First-principles data

NaO [P4/mmm] by r2SCAN+rVV10 (remark: doubtful: it includes the strain energy of another functional's geometry) => total energy with respect to the P-62m structure 430.9 meV/atom